S substituting for Ti at the coincidence interface of C54 TiSi2(001) with N-terminated TiN(111) (one solute atom per 1.38 nm², matched at 7:19 surface cells, rotated by 4.2°, TiN strained by -3.1% and -3.6%, with a the shortest axis and c the longest) was studied in DFT (r2SCAN) (remark: not checked against measurements; an idealized interface, with no sites tried inside the TiN; may depend strongly on the coverage; the solute relaxes over 1 Å off that site), where its segregation energy at the most stable site, relative to a substitutional site in bulk TiSi2 (negative = favorable segregation) equals -2.22 eV.
Within r2SCAN ΔSCF on r2SCAN+rVV10 geometries, a surface Hf atom (bonded to 3 O and 3 F, and to S of the adsorbate; 2.7 Å below the adsorbate-free surface's top heavy atom) beside intact adsorbed EtSH on a-HfO2 (6.7 F/nm²) (at a coverage of 0.84/nm²) (remark: its lab check passed, but had no case like this; one small patch, and a learned potential made the glass; the surface is metastable, as it has a lower form; its calibration, in a metal, may not carry over; less sure for a transition metal in a compound) is found to have a Hf 4f7/2 binding energy (referenced to the vacuum level of the adsorbate-free surface, calibrated to one measured line) of 22.50 eV.
Al on Ge's site next to In on Ge's site in diamond-cubic Ge (space group Fd-3m) (net spin 0 μB at charge 0 and 1 μB at charge -1) was studied in DD-r2SCAN + one-dimensional multiphonon theory with HSE06 coupling (remark: the pair isn't bound at some charges; from an extrapolated curve; other routes probably dominate; such values missed their lab check badly, and real capture can be far faster), where its direct multiphonon-emission cross section for conduction-band electron capture at room temperature, q = 0 equals 4.7e-21 cm².
scandium and hydrogen co-doped monoclinic ZrO2 (P21/c) with cation-site and anion-site dopant fractions of 6.25% and 3.12% respectively (zero external stress, random alloy modelled by one Zr30Sc2O62H2 SQS) was studied in DFT (r2SCAN) (remark: not checked against measurements), where its smallest pseudocubic lattice constant equals 5.156 Å, its intermediate pseudocubic lattice parameter equals 5.207 Å and its longest edge of the pseudocubic cell equals 5.330 Å.
splitting of CH3CH* into CH3* + CH* on the mixed aluminum/ruthenium-terminated RuAl(110) surface was studied in rev-vdW-DF2 (remark: not checked against measurements), where its reaction energy for separately adsorbed reactants and products equals -0.26 eV.
Within RPBE//r2SCAN+rVV10, the reaction Hf(NMe2)4 → Hf(NMe2)3* + NMe2* (dissociative adsorption) on clean r-SnO2(110) (surface cell area 1.29 nm²) (remark: not checked against measurements; other bonds change too; sensitive to the slab's thickness) is found to have an energy change on going from the separated reactants to the product of -2.75 eV.
Within DFT (r2SCAN), Bi_Ta in a-Ru50Ta50 (averaged over the different sites) (remark: this method missed its lab check; a learned potential made the glass; only 2 sites gave a value; sites were chosen for an easy hop of the host's atom) is found to have an Ea(vacancy hop) − Ea(Ta self-hop), from barrier difference minus vacancy binding of -1.05 eV.
polar orthorhombic (Pca21) Hf0.5Zr0.5O2 with Ba on 6.25% of the cation sites and compensating vacancies on 3.12% of the O sites ((111) film at 0% biaxial strain, one quasi-random Hf15Zr15Ba2O62 cell, uniform polarization reversal with oxygen crossing the cation planes, through Pbcm) was studied in DFT (r2SCAN) (remark: the same calculation in r2SCAN+rVV10 missed its lab check; real films switch at far lower fields), where its Ec,int from the path's maximum slope, forward direction equals 18.3 MV/cm and its intrinsic switching field from the maximum slope of the energy path, backward equals 16.4 MV/cm.
La on Mo's site in amorphous Mo2C (mean over sites) was studied in DFT (r2SCAN) (remark: a learned potential made the glass), where its Bader charge on the La atom equals 0.89 e, its La Bader volume equals 17.8 Å^3, its magnetic moment of La equals 0 μB and its nearest-neighbor distance of La equals 2.49 Å.
A Ga atom (bonded to 5 O; 3.89 Å from the defect) at an O vacancy holding one H (charge -1; as H on metal; the missing O was bonded to 2 Ga and 1 Zn; nearest metals Zn at 1.7 Å, Ga at 1.9 Å, Zn at 2.5 Å, Zn at 3.0 Å and Ga at 3.1 Å) in amorphous ternary oxide containing gallium and zinc in a mole ratio of 1 to 1 was studied in DFT (r2SCAN) (remark: such values missed their lab check; a learned potential made the glass; metals trap two of the electrons; includes a lasting rearrangement of the glass), where its ⁷¹Ga quadrupolar coupling constant C_Q equals 20.0 MHz and its electric-field-gradient (EFG) asymmetry η equals 0.87.
Within HISS, O_i near the a-HfO2/a-InGaZnO4 interface (0.7 Å into the amorphous InGaZnO4 from interface 1, bonded to 1 In + 1 O at charge +1, bonded to 1 Ga + 1 In + 1 Zn at charge -2, Fermi level at the VBM of amorphous InGaZnO4, against O2 molecules) (remark: one site in one model; the defect moves or rebonds away from this site; its depth differs with its charge; not checked against measurements) is found to have an E_form(q = -1) of 4.20 eV.
Within optB88-vdW//rev-vdW-DF2, the reaction NiCp(NO)* → Ni(NO)* + (Cp)* on Si-terminated NiSi2(111) precovered with 2.6 N(CH3)2 per nm² (1.15 nm² surface supercell) (remark: the same calculation in rev-vdW-DF2 missed its lab check on clean surfaces' barriers) is found to have a forward activation barrier from the adsorbed reactant of 0.42 eV, an apparent activation energy relative to the gas-phase reactant of -1.06 eV and a change in apparent activation energy relative to the clean surface, both measured from the gas phase of 0.37 eV.
Within rev-vdW-DF2//r2SCAN+rVV10, GaEt3 adsorbed on chlorinated rutile TiO2(110), with 2.6 terminal Cl and 2.6 bridging Cl per nm² (coverage 0.87 per nm², reacted: split into GaC4H10 (on Cl) and C2H5 (on O), 1 Ga-C bond opened) (remark: not checked against measurements; depends on the slab's thickness; other products may be lower) is found to have a reactive adsorption energy E_ads vs. gas-phase adsorbate (more negative = stronger binding) of -1.58 eV.
Within HSE06 on r2SCAN geometries, an O atom (bonded to 1 In and 2 Ga; 2.76 Å from the defect) at interstitial H (charge -1; as H on metal; nearest metals Ga at 1.5 Å, Ga at 1.9 Å, Ga at 2.8 Å, In at 3.0 Å and Ga at 3.1 Å) in amorphous ternary oxide containing indium and gallium in a mole ratio of 1 to 2 (remark: such values missed their lab check; a learned potential made the glass; usually not the lowest form at this charge) is found to have a C_Q(¹⁷O) of 5.36 MHz.
Sn at the Σ9 (221)[1-10] symmetric tilt grain boundary in bcc Mo (substituting for Mo, 3.36 solute atoms per nm²) was studied in r2SCAN + Landauer transport (remark: this method missed its lab check on pure metals' clean boundaries; may not be converged), where its additional specific resistance due to the solute equals 0.217 fΩ m², its ASR (area-specific resistance) equals 1.11 fΩ m², its mean electron reflection probability equals 57.1 % and its specific Landauer conductance (per unit area) equals 0.5141 ×10¹⁵ S/m².
the reaction Zr(CH3)* → Zr* + CH3* on Al-terminated D023-ZrAl3(110) was studied in harmonic transition-state theory on r2SCAN+rVV10//rev-vdW-DF2 (remark: the same calculation in rev-vdW-DF2 missed its lab check on barriers; the saddle has no imaginary mode on a rigid slab), where its log10 kf(200 °C) in s⁻¹ equals 0.4, its log10 kf(300 °C) in s⁻¹ equals 2.2, its log10 kf(400 °C) in s⁻¹ equals 3.4 and its log10 of the site-normalized backward rate constant in s⁻¹ at unit coverages, 300 °C equals 7.2.